DFT results

Be$_2$Cl$_8$CsY (R$\bar{3}$)
functional: DFT-HSE06
calculated band gap: 5.4 eV

Au$_2$Ga$_7$Y$_3$ (Cmmm)
functional: DFT-r2SCAN
Y 4d electron count per atom (filled states): 2.1
yttrium 4d band centre (filled states only, Fermi level at zero): -2.54 eV
Au 5d electron count per atom (filled states): 9.5
gold 5d band centre (filled states only, Fermi level at zero): -5.74 eV
Ga 4s electron count per atom (filled states): 1.1
gallium 4s band centre (filled states only, Fermi level at zero): -6.69 eV

Cu2ZnAlSe4 (I-42m)
functional: DFT-r2SCAN
electronic DOS at the Fermi energy: 0.66 per eV per atom

C$_6$H$_4$Br$_2$ClN (P2$_1$/c)
functional: r2SCAN+rVV10
m*$_{DOS}$ (electrons): 6.9 m₀
CB effective density of states at 300 K: 4.5e+20 cm⁻³
splitting between the lowest and second-lowest conduction bands: 0.00 eV
effective mass (holes): 4.1 m₀
hole density-of-states effective mass: 4.9 m₀
effective DOS N$_v$ (T = 300 K): 2.8e+20 cm⁻³

Ag3Au3Al2 (Pmmm)
functional: DFT-r2SCAN
calculated band gap: 0.0 eV

AuPrSn (P6$_3$/mmc)
functional: DFT-r2SCAN
bulk modulus: 78 GPa

Co$_4$IrNi$_4$ (C2/m)
functional: DFT-r2SCAN
abs(m$_{spin}$) on Co (SOC): 2.01 Bohr magnetons
abs(m$_{spin}$) on Ni (SOC): 0.75 Bohr magnetons
abs(m$_{spin}$) on Ir (SOC): 0.74 Bohr magnetons
total spin magnetic moment with spin-orbit coupling: 11.05 μB per formula unit

C$_{15}$H$_6$CuN$_7$S (Pmn2$_1$)
functional: r2SCAN+rVV10 shifted to the HSE06 gap
RI at 589 nm (along a): 2.44
refractive index along the b axis at 589 nm: 2.07
n (E ∥ c, λ = 589 nm): 2.18